Computed values

Fe1 Ni7 (Fm-3m); r2SCAN; density 9.064 g/cm³; mean distance to the nearest neighbour 2.472 Å; lattice constant a 6.993 Å; mean distance from the Ni site to its 12 nearest neighbours 2.472 Å
La2Cu (P-3m1); r2SCAN; density 6.268 g/cm³; mean distance to the nearest neighbour 2.998 Å; lattice constant a 3.814 Å; lattice constant c 7.179 Å; mean distance from the Cu site to its 6 nearest neighbours 2.998 Å
ordered AlP0.75As0.25 (P3m1); HSE06; density 2.712 g/cm³; mean distance to the nearest neighbour 2.385 Å; lattice constant a 3.901 Å; lattice constant c 12.81 Å; mean distance from the Al site to its 4 nearest neighbours 2.394 Å
Cu1 Ga1 Ge1 (F-43m); r2SCAN; density 6.996 g/cm³; mean distance to the nearest neighbour 2.513 Å; lattice constant a 5.804 Å; mean distance from the Cu site to its 8 nearest neighbours 2.513 Å
Ag1 In1 Sn8 (C222); PBEsol; density 7.436 g/cm³; mean distance to the nearest neighbour 2.895 Å; lattice constant a 6.584 Å; lattice constant b 12.08 Å; lattice constant c 6.581 Å; mean distance from the In site to its 8 nearest neighbours 3.061 Å
B1 Pt1 Rh2 Sc1 (P4/mmm); r2SCAN; density 10.80 g/cm³; mean distance to the nearest neighbour 2.233 Å; lattice constant a 4.127 Å; lattice constant c 4.123 Å; mean distance from the Sc site to its 12 nearest neighbours 2.917 Å
K4Sr4AsPBi2 (I4mm); HSE06; density 3.433 g/cm³; mean distance to the nearest neighbour 3.227 Å; lattice constant a 7.811 Å; lattice constant c 16.34 Å; mean distance from the K site to its first shell of neighbours 4.199 Å
PoGa2Te4 (I4/m); r2SCAN; density 6.066 g/cm³; mean distance to the nearest neighbour 2.716 Å; lattice constant a 8.246 Å; lattice constant c 6.915 Å; mean distance from the Te site to its 2 nearest neighbours 2.651 Å
Al1 Ga1 Pb1 Te4 (P4/nbm); HSE06; density 5.983 g/cm³; mean distance to the nearest neighbour 2.744 Å; lattice constant a 8.197 Å; lattice constant c 6.727 Å; mean distance from the Te site to its 2 nearest neighbours 2.640 Å
Mg1 Rh4 Sc1 (F-43m); r2SCAN; density 8.333 g/cm³; mean distance to the nearest neighbour 2.713 Å; lattice constant a 7.264 Å; mean distance from the Sc site to its 16 nearest neighbours 3.045 Å
Cd1 Ge1 Na2 S4 (I-4); r2SCAN; density 2.997 g/cm³; mean distance to the nearest neighbour 2.403 Å; lattice constant a 6.394 Å; lattice constant c 9.738 Å; mean distance from the Na site to its first shell of neighbours 3.202 Å
Ca2 Mo1 O8 Se1 (I-4); r2SCAN; density 4.162 g/cm³; mean distance to the nearest neighbour 1.836 Å; lattice constant a 5.157 Å; lattice constant c 11.49 Å; mean distance from Mo to its 4 nearest neighbours 1.779 Å; mean distance from Se to its 4 nearest neighbours 1.660 Å
Co1 Fe2 (Fd-3m); PBEsol; density 8.570 g/cm³; mean distance to the nearest neighbour 2.400 Å; lattice constant a 6.419 Å; mean distance from the Co site to its 16 nearest neighbours 2.691 Å
Ga1 O3 V1 (R-3); r2SCAN; density 5.663 g/cm³; mean distance to the nearest neighbour 1.929 Å; lattice constant a 5.006 Å; lattice constant c 13.67 Å; mean distance from the Ga site to its 6 nearest neighbours 2.004 Å
C1 Nb1 Sn1 Ta1 (P-3m1); r2SCAN; density 10.64 g/cm³; mean distance to the nearest neighbour 2.390 Å; lattice constant a 3.258 Å; lattice constant c 13.73 Å; mean distance from the Ta site to its 3 nearest neighbours 2.196 Å
AlGeSb (P-3m1); r2SCAN; density 4.414 g/cm³; mean distance to the nearest neighbour 2.602 Å; lattice constant a 4.264 Å; lattice constant c 10.58 Å; mean distance from the Al site to its 4 nearest neighbours 2.635 Å